{"compound": "ordered Al₁.₅Ga₀.₅SbBi", "space_group": "C2, No. 5", "method": "PET-OMat-S+D3(BJ) (machine-learned potential)", "formation enthalpy [eV/atom]": 0.06}